Calculated properties

According to PBEsol, Ru diffusion along the coincidence interface of Rh(111) with Ti-terminated TiN(111) (matched at 16:13 surface cells, rotated by 13.9°, TiN strained by -0.4% and -0.4%) (remark: the same calculation in r2SCAN missed its lab check; an idealized interface) has an energy of the substitutional Ru above the most stable state of Ru there of 0.00 eV. According to r2SCAN on r2SCAN+rVV10 geometries, an Al atom (in CH4Al; bonded to H and C, and to 2 Cl of the surface) of reacted AlHMe2 (split into CH4AlCl (with Cl from the slab, on Cl) and CH3 (on Si)) on dimerized Si(100) (2×1) with a monolayer of Cl, one on each dimer atom (at a coverage of 0.85/nm²) (remark: other products may be lower) has a Bader charge of Al (ground state) of 2.27 e, a Bader charge of Al (with the core hole, counting its charge) of 2.28 e and an adsorbate's gain of Bader electrons with the core hole (which overstates the charge transfer) of 0.44. According to transition-state theory on r2SCAN+rVV10, the reaction B(CH3)3(g) → B(CH3)2* + CH3* (dissociative adsorption) at two bonded surface atoms (bare Ge and bare Ge) on otherwise H-passivated Ge(110) surface (cell cross-section 1.36 nm² parallel to the surface) (remark: this method missed its lab check on barriers) has a log10 of the rate constant of crossing the barrier in s⁻¹ (from the adsorbed state, 300 °C) of 6.3, a log10 of the rate constant of crossing the barrier in s⁻¹ (from the adsorbed state, 400 °C) of 7.2 and a log10 of the rate constant of crossing the barrier in s⁻¹ (from the adsorbed state, 500 °C) of 7.8. At the HSE06 ΔSCF on r2SCAN+rVV10 geometries level, a surface In atom (bonded to 3 P, and to N of the adsorbate; 0.1 Å below the adsorbate-free surface's top heavy atom) beside the adsorbed product of the step Ti(NMe2)4 → Ti(NMe2)3* + NMe2* on bare InP(110) (coverage 0.68 per nm²) (remark: its lab check passed, but had no case like this; its calibration, in a metal, may not carry over; the product may have lower forms) shows a core-level In 3d5/2 binding energy (from the vacuum level of the adsorbate-free surface, calibrated to one measured line) of 448.91 eV. At the PBEsol level, the band of the bend of OH bonded to two Zn (mixed with the bend of OH bonded to Ga and Zn; the higher in wavenumber of 2 such; 2 modes per cell) at the reacting site after the step O-H* + O-AlCl2* → (O)2AlCl* + HCl (earlier: AlCl3 monomer binds at O-H and loses Cl as HCl) on amorphous InGaZnO4 surface model (OH coverage = 6.9 nm⁻²) (cell covering 1.2 square nanometres) (remark: not checked against measurements; one small patch, and a learned potential made the glass; other bonds also changed, which the equation doesn't show; the product may have lower forms; rough, from few k-points) shows an infrared intensity (per cell, summed over both in-plane directions) of 200 km/mol. At the PBEsol level, the band of the rock of CH3 bonded to Al and Hf (mixed with the rock of CH3 bonded to Al; 2 modes per cell) at the reacting site after the step O-H* + AlMe3 → O-AlMe2* + CH4 on hydroxylated monoclinic HfO2(-111), with 2.3 terminal OH and 2.3 bridging OH per nm² (1.3 nm² cell) (remark: not checked against measurements; the product may have lower forms) shows an infrared intensity (per cell, field normal to the surface) of 14 km/mol. At the B2GP-PLYP-D3(BJ)//ωB97X-D3(BJ) level, the gas-phase dissociative ionization e⁻ + NbCl5(OMe2) → NbCl4(OMe2) + Cl⁺ + 2 e⁻ (remark: not checked against measurements) shows a thermochemical threshold energy at 0 K of 15.88 eV. At the DLPNO-CCSD(T)/CBS//B3LYP-D4 plus ωB97M-V/SMD solvation level, the aqueous cleavage of the Si-H bond of SiH(CH3)2-H (a cluster model of hydrogen-rich SiC or SiCO) by HF2⁻ (3 further explicit waters, etchant at 1 mol/L, direct path with no adduct) (remark: this method missed its lab check; the change with temperature is unreliable) shows a log10 of the Eyring rate per bond in s⁻¹ (80 °C, 1 mol/L of etchant) of -1.5. According to ωB97X-D3(BJ), the transition state of the gas-phase oxidative addition Ru(CH2CHCHCH2)(CO)2 + CH3CH2I → Ru(CH2CHCHCH2)(C2H5)I(CO)2 (singlet path) has a magnitude of the imaginary frequency of 451 cm-1 and a total Hirshfeld charge on the first reactant's atoms of -0.01 e. At the PBEsol on HSE06 geometries level, Si on the Al site paired with Ga on the Al site in corundum (Al2O3) (charge 0, spin 1/2, about C3 symmetry, nucleus: Al with 6 O at 1.83 to 2.00 Å, 3.77 Å from the atom with the most spin, mean of 3 alike) (remark: this charge is never the stable one) shows a net spin on the atom (in its Voronoi cell) of 0.002 electrons. According to r2SCAN on r2SCAN+rVV10 geometries, a surface O atom (bonded to O and 2 Ti; 1.8 Å below the adsorbate-free surface's top heavy atom; one of 2 alike) beside reacted XeF2 (split into Xe (with no bond to the surface) and 2 × F (on Ti)) on bare TiO2 anatase (101) surface (at a coverage of 0.86/nm²) (remark: other products may be lower) has a Bader charge of O (ground state) of -0.67 e and a range of the initial-state O 1s shifts over the like atoms (highest less lowest) of 0.27 eV. According to r2SCAN, W in an interstitial position in rhombohedral BaTiO3 (remark: the spin is unsure; a lower state may be missing; the guest may have taken a host atom's site) has a unpaired electrons (charge +6) of 0.0, a unpaired electrons (charge +5) of 1, a unpaired electrons (charge +3) of 1 and a unpaired electrons (charge +2) of 2. According to HSE06, Au on the In site in cubic InAl3As4 [#215] (chemically ordered alloy, elemental reservoirs (Δμ_i = 0 for all species)) (remark: a lower state may be missing; not checked against measurements) has a formation energy with Fermi level at valence band top (charge +1) of 2.24 eV and a formation energy with Fermi level at valence band top (charge 0) of 2.50 eV. According to LAK on r2SCAN geometries, antimony-doped Zn2SnO4 (P4122) with Sb substituting on 6.25% of Sn sites (7.7×10²⁰ cm⁻³) (regularly spaced neutral dopants, constrained to the pristine r2SCAN cell, no SO coupling) (remark: not checked against measurements) has a Fermi level above the conduction band edge (undoped host with as many electrons in rigid bands) of 0.945 eV and a density of states at the Fermi level (undoped host with as many electrons in rigid bands) of 1.5e+21 per eV per cm³. According to r2SCAN-D4/SMD//B3LYP-D4 with 12 explicit outer waters, the reaction [Co(C2HO4)(H2O)5]²⁺ ⇌ [Co(C2O4)(H2O)4]⁺ + H2O + H⁺ in aqueous solution (ligand, in any protonation state: oxalate) (remark: the same calculation in ωB97M-V/SMD missed its lab check; the method's mean absolute error on like measurements is 2.6 log units; a structure keeps a stray imaginary mode) has a pKa at 25 °C of -7.3. According to PBEsol, Ru on the Al site at the Σ11 (113)[1-10] symmetric tilt grain boundary in L1_2 Al3Sc (area per solute atom of 1.11 nm²) (remark: not checked against measurements) has a Rice-Wang change in the work of separation per solute atom (negative if embrittling) (solute at its most stable site on either fracture surface) of 0.02 eV.